1. YCoGe3 [Cmmm]: r²SCAN bulk modulus B0 110 GPa